Calculated properties

Crystal & Space group & System & experiment & Functional & Remark & Result \\
\hline
Ga$_2$NP & P3m1, no. 156 & (11$\bar{2}$0) surface, 3.5 Å film & - & DFT-PBE & - & IP 5.47 eV \\
kyanite (Al$_2$O$_5$Si) & - & Ga dopant on an Al site (site 2 of 4), 1 in 8 & undoped Al2O5Si (kyanite, P-1): band gap = 9.4 eV (300 K, normal-incidence specular reflectance) & PBE0@PBE & - & calculated largest gap near E$_F$ 8.044 eV; calculated energy gap between occupied and unoccupied states 8.044 eV \\
CuRuTiW & P4mm, no. 99 & - & - & DFT-PBEsol & - & atomic volume 14.0 Å³/atom \\
PbSSnTe & R3m, no. 160 & neutral S monovacancy, 28-atom cell & - & DFT-PBE & - & average outward relaxation of the first-neighbor shell around the defect -0.044 Å; largest displacement of a host atom 0.102 Å \\
CoCuPt & P3m1, no. 156 & (11$\bar{2}$0) surface, 4.0 Å film & - & DFT-PBE & - & magnetic moment per atom 0.77 μ_B/atom \\
Pd$_2$PtS$_5$Se & - & freestanding sheet & - & DFT-r2SCAN & doubtful & electron affinity 5.09 eV \\
CSi$_3$ & R$\bar{3}$m, no. 166 & N dopant on a C site, 1 in 8 & - & GFN1-xTB (tight binding) & - & near-Fermi-level density of states (DOS, window half-width ≈ 0.4 eV) 0.199 states/eV per atom \\
FeLi$_2$NiO$_4$ & I$\bar{4}$m2, no. 119 & - & - & PET-OMat-S (machine-learned potential) & - & lowest zone-center optical phonon frequency (negative if imaginary) 126.0 cm^-1 \\
Sc2PtZn & - & (110) film, about 9 Å thick, with Ta for the outermost Sc & - & PW91 & - & near-Fermi-level density of states (DOS, window half-width ≈ 0.2 eV) 0.819 states/eV per atom \\
CrCuSe$_2$ & R3m, no. 160 & (11$\bar{2}$0) surface, 7.4 Å film & - & DFT-r2SCAN & doubtful: it includes the strain energy of another functional's geometry & surface formation energy 0.62 J m-2 \\
ordered GeS0.25Se0.25Te0.5 & Pm & two-dimensional structure, 2 layers & - & rev-vdW-DF2 & doubtful & IP 4.76 eV \\
CaF2 & Pmc21 & - & CaF2 (fluorite, Fm-3m): smallest direct gap = 11.7 eV (single crystal, Γ15-Γ1 interband transition, above exciton peak, reflection spectra) & vdW-DF-cx & - & calculated smallest valence-to-conduction band gap at the same k-point 6.814 eV \\
CrSe$_4$W & P$\bar{6}$m2, no. 187 & Bi dopant on a Se site (next to 3 W), 1 in 16 & - & rev-vdW-DF2 & - & lattice parameter a 3.257 Å; unit-cell edge length c 13.18 Å; average distance from the impurity site to the 3 nearest atoms 2.890 Å; relative change in volume per atom 2.265 % \\
As$_2$CuGd & P4/nmm, no. 129 & - & - & MACE-MPA-0 (machine-learned potential) & - & ΔH$_f$ -0.83 eV atom⁻¹ \\
MoAsF & R3m & sheet, 1 layer & - & DFT (LDA) & - & calculated smallest valence-to-conduction band gap at the same k-point 1.406 eV \\
S$_4$Se$_4$SnTiW$_2$ & - & freestanding sheet & - & optB86b-vdW & - & work function Φ 5.79 eV \\